| formula | space group | functional | formation energy [eV per atom] |
|---|---|---|---|
| Al₂SeF₄ | Cmcm, orthorhombic | r²SCAN+rVV10 | -3.1 |